First-principles data

Task: estimate the MACE-MPA-0 (machine-learned potential) result for TiWCoCu (space group Pmmm) (uniaxially strained by +2% along [001]).
Answer: energy difference ΔE with respect to the unstrained lattice 1.252 meV per atom and longitudinal stress in uniaxial tension (+) or compression (−) 1.546 GPa

Q: What does DFT-r2SCAN give for Sc3NiCu2 (space group Cmmm) (-1.5% biaxial strain in the (001) plane) (remark: doubtful)?
A: The energy difference ΔE with respect to the unstrained lattice is 3.127 meV per atom.

Q: What does MACE-MPA-0 (machine-learned potential) give for Mg2CdZnSe4 (space group Cm) ((001)-plane biaxial strain: -1.6%)?
A: The energy difference ΔE with respect to the unstrained lattice is 2.945 meV per atom and the mean in-plane stress (negative in compression) is -1.101 GPa.

Q: What does CAM-B3LYP give for SnO2 (space group Pbca) ((001)-plane biaxial strain: +0.5%)?
A: The energy difference ΔE with respect to the unstrained lattice is 0.561 meV per atom and the mean in-plane stress (negative in compression) is 1.641 GPa.

Task: estimate the rigid-ion Morse (force field) result for SrCu2O2 (space group I41/amd) (under uniaxial strain of +2% in the [001] direction, other dimensions fixed) (remark: doubtful: it relaxed to a cell whose proportions differ from the given one's by over 8%).
Answer: energy difference ΔE with respect to the unstrained lattice 3.128 meV per atom and longitudinal stress in uniaxial tension (+) or compression (−) 3.481 GPa

Q: What does DFT-PBEsol give for ordered Cd0.25Zn0.75S (space group Amm2) ((001)-plane biaxial strain: -1.6%)?
A: The energy difference ΔE with respect to the unstrained lattice is 2.662 meV per atom and the mean in-plane stress (negative in compression) is -1.313 GPa.

Q: What does DFT-r2SCAN give for scheelite HfGeO4 (uniaxially strained by -1.2% along [100])?
A: The energy difference ΔE with respect to the unstrained lattice is 1.561 meV per atom and the longitudinal stress in uniaxial tension (+) or compression (−) is -4.016 GPa.

Task: estimate the TM result for Ba3SrTa2O9 (space group P-3m1) ((10-10)-plane biaxial strain: +1.2%).
Answer: energy difference ΔE with respect to the unstrained lattice 2.291 meV per atom and mean in-plane stress (negative in compression) 2.126 GPa

Task: estimate the AM05 result for MgZrN2 (space group I41/amd) ((001)-plane biaxial strain: -1%).
Answer: energy difference ΔE with respect to the unstrained lattice 3.388 meV per atom and mean in-plane stress (negative in compression) -4.709 GPa

Q: What does SOGGA give for YSc2InN4 (space group P4/mmm) (ε_biax = +2% in the (001) plane, all other strains zero)?
A: The energy difference ΔE with respect to the unstrained lattice is 12.90 meV per atom and the mean in-plane stress (negative in compression) is 8.176 GPa.

Task: estimate the PET-MAD-S 1.6 (machine-learned potential) result for NaLiZrSe3 (space group C2/m) (ε_biax = +1.6% in the (001) plane, all other strains zero).
Answer: energy difference ΔE with respect to the unstrained lattice 3.497 meV per atom and mean in-plane stress (negative in compression) 1.512 GPa

Q: What does DFT-PBEsol give for Mg4ZnS3Se2 (space group R3m) (-0.5% biaxial strain in the (0001) plane)?
A: The energy difference ΔE with respect to the unstrained lattice is 0.374 meV per atom and the mean in-plane stress (negative in compression) is -0.518 GPa.

Task: estimate the PET-OMAD-S (machine-learned potential) result for SnGe4C (space group I-4m2) ((001)-plane biaxial strain: +1.5%).
Answer: energy difference ΔE with respect to the unstrained lattice 3.160 meV per atom and mean in-plane stress (negative in compression) 1.660 GPa

Task: estimate the BEEF-vdW result for MgBeCd4Se2Te4 (space group C2) (uniaxially strained by +2% along [010]).
Answer: energy difference ΔE with respect to the unstrained lattice 0.962 meV per atom and longitudinal stress in uniaxial tension (+) or compression (−) 0.547 GPa

Task: estimate the DFT-r2SCAN result for K3F2Br (space group Immm) (uniaxially strained by +4.5% along [100]).
Answer: energy difference ΔE with respect to the unstrained lattice 3.218 meV per atom and longitudinal stress in uniaxial tension (+) or compression (−) 0.891 GPa

Task: estimate the r2SCAN+SOC result for hexagonal La2O3 (space group P-3m1) (+1.5% uniaxial strain along [1-100], other dimensions held).
Answer: energy difference ΔE with respect to the unstrained lattice 2.389 meV per atom and longitudinal stress in uniaxial tension (+) or compression (−) 3.057 GPa

Task: estimate the DFT (LDA) result for MgHgBeS3 (space group Imm2) (ε_biax = -4.5% in the (001) plane, all other strains zero).
Answer: energy difference ΔE with respect to the unstrained lattice 42.25 meV per atom and mean in-plane stress (negative in compression) -8.234 GPa

Task: estimate the DFT-r2SCAN result for Ca2HgF6 (space group Immm) ((001)-plane biaxial strain: +2.4%).
Answer: energy difference ΔE with respect to the unstrained lattice 6.333 meV per atom and mean in-plane stress (negative in compression) 2.990 GPa

Q: What does DFT-PBEsol give for MgTiN2 (space group R-3m) ((0001)-plane biaxial strain: +3%)?
A: The energy difference ΔE with respect to the unstrained lattice is 27.83 meV per atom and the mean in-plane stress (negative in compression) is 14.85 GPa.

Task: estimate the r2SCAN+D3(BJ)-ATM result for ilmenite-type ZnTiO3 (under uniaxial strain of +2.25% in the [0001] direction, other dimensions fixed).
Answer: energy difference ΔE with respect to the unstrained lattice 4.345 meV per atom and longitudinal stress in uniaxial tension (+) or compression (−) 5.959 GPa

Task: estimate the DFT-PBEsol result for RaAlInTe4 (space group I222) (under uniaxial strain of +2.4% in the [100] direction, other dimensions fixed).
Answer: energy difference ΔE with respect to the unstrained lattice 3.407 meV per atom and longitudinal stress in uniaxial tension (+) or compression (−) 1.230 GPa

Task: estimate the DFT-r2SCAN result for BaPb3O4 (space group I4mm) (+1.5% uniaxial strain along [100], other dimensions held).
Answer: energy difference ΔE with respect to the unstrained lattice 1.679 meV per atom and longitudinal stress in uniaxial tension (+) or compression (−) 1.664 GPa

Q: What does rVV10 give for Hf2SnS2Se4 (space group P3m1) (under uniaxial strain of +2% in the [11-20] direction, other dimensions fixed)?
A: The energy difference ΔE with respect to the unstrained lattice is 3.445 meV per atom and the longitudinal stress in uniaxial tension (+) or compression (−) is 2.145 GPa.

Q: What does PET-OMat-S (machine-learned potential) give for D019 WCo3 (uniaxially strained by -3% along [0001])?
A: The energy difference ΔE with respect to the unstrained lattice is 14.95 meV per atom and the longitudinal stress in uniaxial tension (+) or compression (−) is -14.14 GPa.

Task: estimate the HISS result for kagome FeGe ((10-10)-plane biaxial strain: -3%) (remark: doubtful).
Answer: energy difference ΔE with respect to the unstrained lattice 21.45 meV per atom and mean in-plane stress (negative in compression) -7.888 GPa

Task: estimate the DFT-r2SCAN result for In3GaPSb3 (space group Pm) (+4.5% shear strain between [001] and [010]).
Answer: energy difference ΔE with respect to the unstrained lattice 5.415 meV per atom and shear stress τ 1.252 GPa

Q: What does MACE-MPA-0 (machine-learned potential) give for In4BiSb3 (space group P-43m) (uniaxially strained by +0.8% along [001])?
A: The energy difference ΔE with respect to the unstrained lattice is 0.184 meV per atom and the longitudinal stress in uniaxial tension (+) or compression (−) is 0.203 GPa.

Task: estimate the rVV10 result for ordered In0.6Al0.4P (space group I-4m2) ((001)-plane biaxial strain: -2%).
Answer: energy difference ΔE with respect to the unstrained lattice 6.188 meV per atom and mean in-plane stress (negative in compression) -2.077 GPa

Q: What does DFT-PBEsol give for Cu4SnSiS6 (space group Cm) ((001)-plane biaxial strain: -2.4%)?
A: The energy difference ΔE with respect to the unstrained lattice is 10.12 meV per atom and the mean in-plane stress (negative in compression) is -3.733 GPa.

Task: estimate the optB88-vdW result for Hg2Zn3S2Te3 (space group R3m) (sheared by +1.5% between the [1-100] and [11-20] axes).
Answer: energy difference ΔE with respect to the unstrained lattice 0.303 meV per atom and shear stress τ 0.255 GPa

Task: estimate the DFT-PBEsol result for M'-LuTaO4 (space group P2/c) (ε_biax = +2.4% in the (100) plane, all other strains zero).
Answer: energy difference ΔE with respect to the unstrained lattice 12.04 meV per atom and mean in-plane stress (negative in compression) 5.908 GPa

Q: What does SevenNet-0 (machine-learned potential) give for CsKSb2SSe3 (space group P1) ((001)-plane biaxial strain: -0.75%)?
A: The energy difference ΔE with respect to the unstrained lattice is 0.202 meV per atom and the mean in-plane stress (negative in compression) is -0.110 GPa.